## Cu2HgSiS4 (I-4)
PET-MAD-S 1.6 (machine-learned potential) results
remark: without LO-TO splitting
highest zone-center phonon: 458 cm-1

## LaYO3 (P3m1), -1.2% uniaxial strain along [1-100]
GGA-PBE results
mean transverse strain: 0.612 %